Computed values

compound & symmetry & system & functional & remark & result \\
\hline
etch reaction of Ge(GeH3)(OH)2-GeH3 with N(CH3)4⁺/OH⁻ (germanium cluster model, Ge-Ge bond breaking, aqueous) & - & 3 more waters included explicitly, 1 mol dm⁻³ etchant with its components already associated, proceeds associatively & ωB97M-V/C-PCM//B3LYP-D4 & this method missed its lab check & relative free energy of the product complex (PC) at 25 °C, with the sum of the isolated reactants set to zero -19.0 kJ/mol \\
amorphous Si3N4 with 4.3 NH2 and 4.3 NH per nm² & - & O atom (bonded to Ru, and to N of the surface) of intact adsorbed RuO4, coverage 0.86 per nm² & PBEsol ΔSCF on r2SCAN+rVV10 geometries & its lab check passed, but had no case like this; one small patch, and a learned potential made the glass; the surface is metastable, as it has a lower form; a bond of the surface opens; less sure, as electrons probably drifted into a level that the hole pulls down & O 1s BE (vs. E_vac of the adsorbate-free surface, one-point calibration to experiment) 536.27 eV \\
the reaction Ta(NH)Br5* → Ta(NH)Br4* + Br* on N-terminated ε-TaN(10-11) & - & - & RPBE//rev-vdW-DF2 & - & intrinsic activation energy of the surface step, from the adsorbed reactant 0.00 eV \\
loss of one Cl atom from adsorbed SiCl2 to the Mo(110) surface, leaving SiCl* and Cl*, at a silicon precoverage of 14.3 atoms per nm² & - & surface cell area 1.12 nm² & RPBE//rev-vdW-DF2 & - & ETS − E(separately adsorbed products) 0.78 eV; transition-state energy referenced to the vapor-phase reactant -0.54 eV; ΔEa,app (covered − clean), with gas-phase reference states 1.56 eV \\
gaseous Si(OMe)4⁺ & - & doublet, cation of: tetramethoxysilane & ωB97X-D3(BJ) & - & zero point energy (ZPE) 4.636 eV \\
benzaldehyde adsorbed on Si(100)-(2×1), with one H on each dimer atom & - & molecular adsorption, coverage 0.85 nm⁻² & r2SCAN+rVV10 & not checked against measurements; at best metastable, as a reacted form is lower in r2SCAN+rVV10 & adsorption energy (negative if bound) -0.42 eV \\
SiH2F_ads → SiH2_ads + F_ads on silicon-terminated Mo3Si(110) & - & - & harmonic transition-state theory on RPBE//rev-vdW-DF2 & - & decadic logarithm of the forward rate coefficient in s⁻¹ at 200 °C 8.1; decadic logarithm of the forward rate coefficient in s⁻¹ at 300 °C 8.8; decadic logarithm of the forward rate coefficient in s⁻¹ at 400 °C 9.4; log₁₀(k_−1/s⁻¹), reverse step, per site with θ = 1 for each reacting adsorbate, T = 300 °C 8.9 \\
adsorbed SiF2N(CH3)2 on the Mo–Si-terminated t-MoSi2(110) surface (t = tetragonal) & - & - & RPBE//rev-vdW-DF2 & the same calculation in rev-vdW-DF2 missed its lab check & E_f vs. CH4(g), NH3(g), SiH4(g), HF(g) and H2(g) -0.84 eV \\
gaseous InMe(acac)⁺ & - & singlet, cation of: (acetylacetonato)(methyl)indium & ωB97X-D3(BJ) & - & stockholder (Hirshfeld) charge on In 0.90 e; sum of Hirshfeld atomic charges over the CH3 ligand 0.04 e; sum of Hirshfeld atomic charges over the acetylacetonate ligand 0.07 e \\
gallium(III) nitride & - & molybdenum incorporated on the gallium sublattice & DD-RSH-CAM & - & emission linewidth at 300 K for electron capture by the +2 charge state 0.58 eV \\
Au2La & P6/mmm & geometry optimized at the r²SCAN level & r2SCAN meta-GGA & the lattice has imaginary phonons at 295 K in one or more functionals & mean Fermi velocity vF 6.23 ×10⁵ m/s \\
product complex of the gas-phase protolysis Ir(MeCp)(cod) + HI → Ir(cod)I + MeCpH & - & singlet; MeCpH: 1-methylcyclopentadiene, cod: 1,5-cyclooctadiene & ωB97M-V//ωB97X-D3(BJ) & not checked against measurements & H(298 K) − ΣH(free reactants, 298 K) -53.3 kJ/mol \\
a-InGaZnO (In:Ga:Zn = 4:1:1) & - & Zn atom (neighbours O at 2.03, 2.06, 2.11 and 2.12 Å; H at 1.77 Å; nearest metal In at 2.99 Å; 1.77 Å from the defect) at interstitial H (charge -1; as H on metal; nearest metals Zn at 1.8 Å, In at 1.8 Å, In at 2.8 Å, Ga at 2.9 Å and In at 3.0 Å) & r2SCAN meta-GGA & not checked against measurements; a learned potential made the glass; usually not the lowest form at this charge; without the cell's charged background, about 0.2 eV higher per unit of positive charge; with the core hole its sign may differ & Zn 1s BE shift (initial state only) vs. mean Zn BE of the defect-free film 0.13 eV; initial-state contribution to the Zn 1s binding energy shift, referenced to the same atom with no defect present 0.07 eV \\
α-quartz SiO2 & P3221 & Hg on Si's site, net spin 1 μB at charge -1 and 0 μB at charge -2, in a metastable form at charge -2 & r2SCAN meta-GGA & such energies were too low in their lab check & vertical photoluminescence energy for electron capture at charge -1 2.47 eV; Franck-Condon photoionization energy for electron release from charge -2 4.04 eV; Eem for hole capture at q = -2 (vertical, if radiative) 2.57 eV; vertical optical transition energy for hole ionization at q = -1 4.13 eV \\
amorphous In-Ga-Zn oxide (In:Ga:Zn = 1:3:6) & - & O atom (neighbours Ga at 1.78 Å (which has 4 O), Ga at 1.80 Å (4 O), Zn at 2.16 Å (5 O)), defect-free, quenched sample 2, 1 eV broadening, energy scale calibrated to ZnO's measured peak & r2SCAN with a full core hole & not checked against measurements; a learned potential made the glass & O K-edge absorption cross section at the 1st of 4 peaks 0.87 Mb; oxygen K-edge photoabsorption cross section at peak 2 of 4 1.00 Mb; O K-edge XAS peak height (absolute cross section, 3rd of 4 peaks) 0.83 Mb; O K-edge XAS peak cross-section (peak 4 of 4) 0.49 Mb \\
zinc blende Al0.75Sc0.25N doped with 16.7% In on the cation sites & - & relaxed lattice parameters and positions (zero stress), one Al28Sc12In8N48 SQS, no configurational averaging & DFT (PBEsol) & the same calculation in HSE06 missed its lab check & calculated VBM–CBM gap (counting any defect levels) 2.63 eV \\